r²SCAN+rVV10 and r²SCAN run on C₆H₁₅BrN₃NaO₃ (space group #159) finished: strongest infrared line = 3458 cm-1, strongest infrared line's intensity = 3545 km/mol, total infrared intensity = 8265 km/mol, highest polar longitudinal frequency = 3524 cm-1
r2SCAN run on TbNbO4 (space group C2/c) finished: strongest infrared line = 587 cm-1, strongest infrared line's intensity = 1553 km/mol, total infrared intensity = 6460 km/mol, highest polar longitudinal frequency = 843 cm-1
r²SCAN and HSE06 run on Ga₅Gd₃O₁₂ (space group #230) finished: strongest infrared line = 308 cm-1, strongest infrared line's intensity = 4667 km/mol, total infrared intensity = 13843 km/mol, highest polar longitudinal frequency = 707 cm-1
r²SCAN+rVV10 and r²SCAN run on Hg₃Cs₂Se₄ (space group #72) finished: strongest infrared line = 233 cm-1, strongest infrared line's intensity = 167 km/mol, total infrared intensity = 956 km/mol, highest polar longitudinal frequency = 245 cm-1
r²SCAN+rVV10 and r²SCAN run on Bi4Te3Se3 (space group Cm) finished: strongest infrared line = 73 cm-1, strongest infrared line's intensity = 1575 km/mol, total infrared intensity = 4751 km/mol, highest polar longitudinal frequency = 165 cm-1
r²SCAN+rVV10 and r²SCAN run on Bi₄SeS₅ (space group #12) finished: strongest infrared line = 58 cm-1, strongest infrared line's intensity = 2757 km/mol, total infrared intensity = 11609 km/mol, highest polar longitudinal frequency = 287 cm-1
r²SCAN+rVV10 and r²SCAN run on SnAg₂BaSeS₃ (space group #1) finished: strongest infrared line = 349 cm-1, strongest infrared line's intensity = 301 km/mol, total infrared intensity = 1794 km/mol, highest polar longitudinal frequency = 367 cm-1
r²SCAN+rVV10 and r²SCAN run on Ba₆AsP₃ (space group #146) finished: strongest infrared line = 189 cm-1, strongest infrared line's intensity = 1059 km/mol, total infrared intensity = 4143 km/mol, highest polar longitudinal frequency = 243 cm-1
r²SCAN+rVV10 and r²SCAN run on AgYBaTe₃ (space group #11) finished: strongest infrared line = 133 cm-1, strongest infrared line's intensity = 381 km/mol, total infrared intensity = 1097 km/mol, highest polar longitudinal frequency = 190 cm-1
r2SCAN run on Ag2Cu2TiS4 (space group I-42m) finished: strongest infrared line = 426 cm-1, strongest infrared line's intensity = 895 km/mol, total infrared intensity = 1350 km/mol, highest polar longitudinal frequency = 445 cm-1
r2SCAN run on InLaO₃ (space group #185) finished: strongest infrared line = 277 cm-1, strongest infrared line's intensity = 2151 km/mol, total infrared intensity = 3732 km/mol, highest polar longitudinal frequency = 633 cm-1
r2SCAN run on Ga₃InO₆ (space group #2) finished: strongest infrared line = 567 cm-1, strongest infrared line's intensity = 1314 km/mol, total infrared intensity = 6311 km/mol, highest polar longitudinal frequency = 779 cm-1